DFT results

Compound	Symmetry	Theory	Remark	Result
In<sub>2</sub>CaSe<sub>4</sub>	P-42m	PET-OMat-S (machine-learned potential)	-	elastic constant C<sub>44</sub> 1.72 GPa; Hill-averaged Poisson ratio 0.400
Na<sub>2</sub>Hg<sub>2</sub>GeSn	P-6m2	SevenNet-l3i5 (machine-learned potential)	doubtful: it relaxed to a cell whose proportions differ from the given one's by over 8%	elastic constant C<sub>44</sub> 8.52 GPa; Hill-averaged Poisson ratio 0.381; longitudinal sound velocity v<sub>l</sub> (polycrystalline) 2.501 km/s; aggregate shear-wave velocity V<sub>S</sub> 1.096 km/s; Θ<sub>D</sub> (elastic) 127.2 K
MgGeSe2	P4/mmm	PET-MAD-S 1.6 (machine-learned potential)	-	elastic constant C<sub>44</sub> 31.51 GPa; Hill-averaged Poisson ratio 0.237; longitudinal sound velocity v<sub>l</sub> (polycrystalline) 4.847 km/s; aggregate shear-wave velocity V<sub>S</sub> 2.845 km/s; Θ<sub>D</sub> (elastic) 337.0 K
Zn<sub>2</sub>HgS<sub>2</sub>Se	P3m1	Stillinger-Weber (force field)	-	elastic constant C<sub>44</sub> 25.19 GPa; Hill-averaged Poisson ratio 0.348; longitudinal sound velocity v<sub>l</sub> (polycrystalline) 4.348 km/s; aggregate shear-wave velocity V<sub>S</sub> 2.098 km/s; Θ<sub>D</sub> (elastic) 249.4 K